DFT results

Ge₃Si in P3m1, uniaxial [0001] strain of -1% | PET-MAD-S 1.6 (machine-learned potential) | minimum optical phonon frequency ω_min at the Γ point (imaginary modes negative): 71.13 1/cm
InAg₂Mg in Fm-3m | CHGNet 0.3.0 (machine-learned potential) (remark: without LO-TO splitting) | maximum zone-center phonon frequency (no LO-TO splitting): 136 1/cm